crystal & case & functional & remark & core-level N 1s binding-energy shift (relative to N bonded to 3 C in gaseous IMe) [eV] & initial-state part of the N 1s shift (relative to N bonded to 3 C in gaseous IMe) [eV] & final-state (screening) part of the N 1s shift (relative to N bonded to 3 C in gaseous IMe) [eV] \\
\hline
α-cristobalite SiO₂ (101) with silanol number α_OH = 4.9 nm⁻² (single silanols) & N atom (in C5H9N2, which has no bond to the surface; bonded to 3 C; one of 2 alike) of reacted 1,3-dimethylimidazol-2-ylidene (turned into C5H9N2 (with H from the slab, with no bond to the surface)), coverage 0.61 per nm² & r²SCAN ΔSCF on r²SCAN+rVV10 geometries & not checked against measurements; other products may be lower & 1.90 & 2.55 & -0.65 \\